Formula, System, Method, Remark, Result
H_i near the a-Al2O3/a-InGa3Zn2O8 interface, "amorphous InGa3Zn2O8 layer, 1.5 Å away from interface 2, bonded to 1 oxygen when the charge is +1, and to 1 aluminum and 1 zinc when it is -1", HISS, one site in one model; one charge is only metastable; the glass itself may hold the carrier; the same calculation in HSE06 missed its lab check, +1/-1 trap level above the valence band edge of amorphous InGa3Zn2O8 4.36 eV
Ga vacancy with added H near the interface of amorphous HfO2 on amorphous InGa3Zn2O8, "3.0 Å deep in a-InGa3Zn2O8, measured from interface 1", r2SCAN, one site in one model; one charge is only metastable; the glass itself may hold the carrier; the passivant doesn't stay bonded at the defect; the defect moves or rebonds away from this site; includes a wider rearrangement of the stack; its depth differs with its charge; the same calculation in HSE06 missed its lab check, +3/+1 trap level above the valence band edge of amorphous InGa3Zn2O8 -0.02 eV; +2/+1 trap level above the valence band edge of amorphous InGa3Zn2O8 -0.54 eV